First-principles data

We ran r2SCAN+rVV10 on a surface Ta atom (bonded to 3 N, and to Cl of the adsorbate; level with the adsorbate-free surface's top heavy atom; one of 6 alike) beside reacted MoCl5 (split into Cl2Mo (on Ta) and 3 × Cl (on Ta)) on bare θ-TaN(0001), ending in Ta (coverage 1.12 per nm²) (remark: the surface is metastable, as it has a lower form; other products may be lower) and found that its shortest bond length Ta-N is 2.21 Å, its longest bond length Ta-N is 2.24 Å and its bond length Ta-Cl (to the adsorbate) is 2.46 Å.